With MACE-MPA-0 (machine-learned potential), we obtain for MgZnHg6SeSTe6 in R3m a Debye temperature from elastic constants of 152.5 K.